When MnRh12Pt3 (P4/mmm) is calculated with DFT-r2SCAN, the E_f is -0.07 eV per atom.

We ran DFT-r2SCAN on Cu1 V1 Zn2 (P4/mmm) and found that its mean atoms-in-molecules (AIM) charge on V is 0.63 e, its mean atoms-in-molecules (AIM) charge on Cu is -0.17 e and its mean atoms-in-molecules (AIM) charge on Zn is -0.23 e.

We ran DFT-r2SCAN on UNiP2 (I4/mmm) and found that its E_f is -0.93 eV per atom.

We ran DFT-r2SCAN on Zr2CoSi (P21/m) and found that its density of states at the Fermi level is 0.87 per eV per atom.

When Cu1 Rh2 Te1 (I4/mmm) is calculated with DFT-r2SCAN, the E_f is -0.07 eV per atom.

We ran r²SCAN+rVV10 on Ag1 Mn2 Te4 (Fd-3m) and found that its Ag 4d orbital occupancy per atom is 9.8, its band center ε_4d − E_F of occupied Ag states is -4.57 eV, its Mn 3d orbital occupancy per atom is 5.4, its band center ε_3d − E_F of occupied Mn states is -3.55 eV, its Te 5s orbital occupancy per atom is 1.9 and its band center ε_5s − E_F of occupied Te states is -11.41 eV.

When MgIr6Al5 (Immm) is calculated with DFT-r2SCAN, the ρλ along the worst axis is 23.1 ×10⁻¹⁶ Ω m².

When La1 S1 Sn1 (P4/nmm) is calculated with r²SCAN+rVV10, the computed band gap with SOC is 0.00 eV.

We ran DFT-r2SCAN on Cs1 O6 Ta1 W1 (Imma) and found that its r2SCAN-calculated gap in the absence of spin-orbit effects is 3.25 eV. Experimentally, Cs1 O6 Ta1 W1 (defect pyrochlore, Fd-3m) has an optical gap of 3.8 eV (powder, undoped).

We ran r²SCAN+rVV10 on Cs1 I1 Li2 Te1 (I4mm) and found that its avg. Bader vol. (Cs) is 40.6 Å³, its avg. Bader vol. (Li) is 4.1 Å³, its avg. Bader vol. (Te) is 59.5 Å³ and its avg. Bader vol. (I) is 56.8 Å³.

When La2 P3 (R-3m) is calculated with DFT-r2SCAN, the optical absorption per unit volume of a small spherical particle in water between 400 and 700 nm is 15 μm²/μm³ and the optical absorption per unit volume of a small spherical particle in water between 700 and 1350 nm is 5.3 μm²/μm³.

When Cu2 Rh3 Sr1 (P6/mmm) is calculated with DFT-r2SCAN, the magnetization M is 0.00 μ_B/atom.

When As1 Cd2 Cl2 (P2_1/c) is calculated with r²SCAN+rVV10, the Cd 4d orbital occupancy per atom is 10, the mean energy of the filled cadmium 4d states measured from the valence band edge is -8.49 eV, the As 4s orbital occupancy per atom is 1.7, the mean energy of the filled arsenic 4s states measured from the valence band edge is -10.68 eV, the As 4p orbital occupancy per atom is 4.1 and the mean energy of the filled arsenic 4p states measured from the valence band edge is -2.39 eV.

When Ba2CuAgSb2 (P-6m2) is calculated with r²SCAN+rVV10, the bulk modulus B is 46.6 GPa.

When Ga1 O6 Pr1 Te1 (P-31c) is calculated with DFT-HSE06 (remark: 4f levels left out), the computed lowest direct bandgap is 5.28 eV, the computed band gap with SOC is 5.24 eV and the computed direct band gap with SOC is 5.26 eV.

We ran DFT-r2SCAN on Ti1 V1 W1 (P4/nmm) and found that its mean atoms-in-molecules (AIM) charge on Ti is 0.86 e, its mean atoms-in-molecules (AIM) charge on V is 0.54 e and its mean atoms-in-molecules (AIM) charge on W is -1.40 e.